{"formula": "Nb2Bi3LaPbO11Te (114)", "sg": "P21/m", "xc": "r²SCAN", "work function [eV]": 4.27}
{"formula": "Ti3Te2", "sg": "I4/mmm", "xc": "PBEsol", "density [g/cm³]": 6.29, "energy above competing phases [meV/atom]": 91, "states at Fermi level [per eV per atom]": 0.82}
{"formula": "Sn2PbPo2Te", "sg": "I4/mmm", "xc": "HSE06", "computed least direct gap [eV]": 0.08}
{"formula": "AlGa4Ir3 (103)", "sg": "P-4n2", "xc": "r²SCAN", "surface energy [J/m2]": 1.60}